Within r2SCAN+rVV10, the reaction OH* + MeSO3H → O3SMe* + H2O (MeSO3H = methanesulfonic acid) on amorphous SiO2 with 4.1 OH per nm² (1.45 nm² cell) (remark: one patch of a glass that a learned potential made; the slab has a lower form) is found to have a length of the new Si-O bond in the product of 1.67 Å.